Computed values

ThPSe in P4/nmm by r²SCAN+rVV10 → α_sol (flat surface) 54 %, LSPR quality factor −ε′/ε″ (λ = 1064 nm) 2.51, R(1064 nm) 71 %, visible light transmittance of a film 10 nm thick 63 %, reflectance contrast between polarisations at 1064 nm 60 points, ω_p,mid/ω_p,max (principal values) 1